DFT results

Crystal; Symmetry; Theory; Computed least direct gap [eV]
trigonal FeAl2F9; P-3m1; HSE; 5.69